Computed values

Crystal, Symmetry, System, experiment, Theory, Remark, Result
Ag3BO3(01-12) surface, #167, -, -, r2SCAN+rVV10, perhaps lowered by a distortion, surface energy 0.62 J m-2
Ca5In2Sb6, Pbam, -, -, "r2SCAN+rVV10 with independent particles and HSE06's gap, where absorption reaches 1 per μm", 0.42 eV above the gap, photon energy at α = 1 × 10⁴ cm⁻¹ 1.05 eV
D024 HfPd3, #194, -, -, "phonons alone in r2SCAN, at 300 K", -, electronic mean free path ℓ at room temperature calculated with r²SCAN 40.2 nm
InO, #139, -, -, Boltzmann equation in r2SCAN, -, ratio of coherence conductivity κc to total lattice thermal conductivity κL at room temperature (BTE with the r2SCAN functional) 1.23 %; highest-to-lowest directional ratio of lattice thermal conductivity κl at room temperature obtained by solving the BTE with r2SCAN force constants 1.24; minimum principal component of κph(300 K) from the BTE at the r²SCAN level 20.35 W m-1 K-1; mean fractional phonon linewidth at room temperature from r²SCAN Boltzmann transport calculations 1.85 %; isotropic average of the lattice thermal conductivity at room temperature at the r2SCAN level 23.5 W m-1 K-1
Nd3Co2B2N3, I4/mmm, -, -, r²SCAN, -, intrinsic resistivity at 300 K 42.0 μΩ·cm
Sc4S3(201) surface, #65, -, -, r²SCAN, -, WF 2.86 eV
Cd2SeS, R3m, -, -, r²SCAN, -, bulk modulus B 56 GPa
O3-NaCrO2, #166, -, -, r2SCAN+U, -, average volume per atom 10.2 Å3/atom
Zn2Ga2Ti2O9, C2/m, no spin, -, r2SCAN+U, -, density 5.20 g/cm³
Na3LaO3, #221, -, -, HSE06, -, average volume per atom 16.4 Å3/atom
chalcopyrite CdSiAs2, I-42d, -, formation enthalpy -74.5 kJ/mol, r²SCAN, -, ΔEf -0.20 eV atom⁻¹
Ba3Ga4O9, P-1, -, -, DD-RSH-CAM with spin-orbit coupling, -, calculated DD-RSH-CAM minimum direct gap minus fundamental gap 0.06 eV
Nb4CuSi, #124, -, -, r²SCAN, -, ΔEf -0.28 eV atom⁻¹
Mg5Te4S(120) surface, #82, -, -, r2SCAN+rVV10, -, E_vac − E_VBM 6.03 eV
Sc2ZnSi2(31-1) surface, #12, -, -, r²SCAN, -, WF 3.84 eV
AgCd2BO4, I-42m, -, -, HSE06, -, calculated min. direct gap 2.12 eV; density 6.78 g/cm³; E_hull (compound itself excluded from the hull) 76 meV per atom
Cu2HgSnSeS3, #8, -, -, HSE06+D3, -, calculated min. direct gap 0.78 eV; density 6.03 g/cm³
Ga4Te3, #58, -, -, Boltzmann equation in r2SCAN+rVV10, -, "ratio of coherence conductivity κc to total lattice thermal conductivity κL at room temperature (BTE with the r2SCAN functional) 13.00 %; mean fractional phonon linewidth at room temperature from r²SCAN Boltzmann transport calculations 3.20 %; κl,avg (300 K, phonon BTE, r2SCAN) 1.10 W m-1 K-1"
NbV2B6, #191, -, -, r²SCAN, -, shear modulus G 238 GPa; E 563 GPa
CuFe2V3O12, #2, -, -, r2SCAN+U, -, average volume per atom 13.0 Å3/atom
Ra5Ta4O15, P-3m1, temperature: 300, -, HSE06, -, "κL,c (300 K, BTE, HSE06) 1.77 W m-1 K-1"
LuInO3, P63cm, -, -, r2SCANh, -, average volume per atom 13.5 Å3/atom
Ca6GeO8, #225, -, -, r²SCAN, -, density 3.53 g/cm³; E_hull (compound itself excluded from the hull) 71 meV per atom; cohesive energy (E_coh) 5.56 eV atom⁻¹
Lu6MoSb2, #189, -, -, r²SCAN, -, shear modulus G 42 GPa; E 106 GPa
AuInAl, P4/nmm, -, -, r²SCAN, -, density 9.10 g/cm³; E_hull (compound itself excluded from the hull) 22 meV per atom; cohesive energy (E_coh) 3.51 eV atom⁻¹; total density of states (TDOS) at EF 0.28 per eV per atom
NiMnO2F2, #65, -, -, r2SCAN+U, -, shear modulus G 75 GPa; E 198 GPa
Be2Sn2As3P, #5, -, -, HSE06, -, calculated min. direct gap 1.51 eV
Cu2CdSiTeSe3, #8, -, -, HSE06, -, net magnetization 0.00 μB per atom
Zn5Al2S8, #119, -, -, HSE06, -, calculated energy band gap 3.63 eV
Fe2CrAl, #225, -, saturation moment per atom 0.417 μB (L2_1), r²SCAN, -, net magnetization 0.00 μB per atom
AgCo4GaSe8, #216, -, -, r²SCAN, -, average volume per atom 19.0 Å3/atom
LiScS2, R-3m, element: Li, -, harmonic phonons in HSE06 (as a correction to r2SCAN's), -, "lowest zone-center optical phonon frequency (HSE06, imaginary shown as negative) 177 cm⁻¹; HSE06 highest zone-center phonon frequency without the non-analytical correction 379 cm⁻¹; phonon ω_min over cell-doubling q (HSE06, < 0 if imaginary) 59 cm⁻¹; wavenumber of the largest imaginary mode at the HSE06 level (written as negative, 0 if absent) 0 cm⁻¹; highest HSE06 phonon frequency 406 cm⁻¹; HSE06 mean phonon frequency ⟨ω⟩ 226 cm⁻¹"